Simulation summary

formula	symmetry	system	functional	remark	result
Sr2CoHfO6	P4/mmm	-	r²SCAN+U	has imaginary modes	min. phonon freq. (imag. as negative) -295 1/cm
cubic Laves phase YCo₂	-	-	r2SCAN meta-GGA	-	phonon frequency ω of the mode with the highest Raman intensity 177 1/cm
Ga3AlO6	P-1	electrons	r²SCAN+SOC	-	thermopower S with 1e+18 carriers/cm³ at 600 K -431 μV K⁻¹; thermopower S with 1e+19 carriers/cm³ at 600 K -238 μV K⁻¹; thermopower S with 1e+20 carriers/cm³ at 600 K -84 μV K⁻¹
CrAsSe	P2₁3, No. 198	at T = 300 K	r2SCAN meta-GGA	-	frequency below which phonons contribute 50% of κL in 100 nm grains 85 1/cm; frequency below which phonons contribute 90% of κL in 100 nm grains 151 1/cm
Ba₄Se₃S	R3̄m, No. 166	holes	r²SCAN+SOC	-	thermopower S with 1e+18 carriers/cm³ at 600 K 665 μV K⁻¹; thermopower S with 1e+19 carriers/cm³ at 600 K 468 μV K⁻¹; thermopower S with 1e+20 carriers/cm³ at 600 K 278 μV K⁻¹; thermopower S with 1e+21 carriers/cm³ at 600 K 126 μV K⁻¹
LiHgPO₄	P4̄2₁m, No. 113	at T = 300 K	r²SCAN+rVV10	-	a-axis phonon thermal conductivity κph 5.6 W/m-K; lattice contribution to the b-axis thermal conductivity 5.6 W/m-K; lattice thermal conductivity along the c axis 1.9 W/m-K
Sr₂Mn(BO₃)₂	C2/m, No. 12	-	r²SCAN+U and HSE06	-	highest polar longitudinal optical phonon frequency 1384 1/cm
LiGaSi	F-43m	electrons	HSE06+SOC	-	thermopower S with 1e+18 carriers/cm³ at room temperature -479 μV K⁻¹; thermopower S with 1e+19 carriers/cm³ at room temperature -284 μV K⁻¹; thermopower S with 1e+20 carriers/cm³ at room temperature -113 μV K⁻¹; thermopower S with 1e+21 carriers/cm³ at room temperature -38 μV K⁻¹
Zn₂InPN₄	Pmn2₁, No. 31	-	r2SCAN meta-GGA	-	CBM shift per unit temperature at room temperature excluding lattice expansion -0.15 meV/K; zero-point renormalization of the conduction band minimum at fixed lattice parameters -89 meV; conduction band edge shift at room temperature (fixed lattice) -113 meV
Ag₆CrSiO₈	I4₁/amd, No. 141	-	r²SCAN+SOC	The undoped crystal's own electrons and holes change the coefficient by 10 μV/K or more up to 10²⁰ per cm³ at 300 K, up to 10²⁰ at 600 K and up to 10²¹ at 900 K, and the second set's often at heavier doping and lower temperature too. Those values, of which some even have their sign reversed, hang on the gap, and on giving electrons and holes the same relaxation time. r2SCAN can close a real gap. HSE06 gives these bands a gap of 0.68 eV	Sa (undoped, 300 K) -31 μV K⁻¹; Sa (undoped, 600 K) -51 μV K⁻¹; Sa (undoped, 900 K) -73 μV K⁻¹; Seebeck coefficient along c at zero doping and T = 300 K -24 μV K⁻¹; Seebeck coefficient along c at zero doping and T = 600 K -33 μV K⁻¹; Seebeck coefficient along c at zero doping and T = 900 K -52 μV K⁻¹
AgSb2F12	P-1	-	r²SCAN+rVV10	-	cV(298 K) 0.525 J/g·K
NiVO₃	P1̄, No. 2	at T = 600 K	r²SCAN+U	-	frequency below which phonons contribute 50% of κL in 100 nm grains 110 1/cm; frequency below which phonons contribute 90% of κL in 100 nm grains 282 1/cm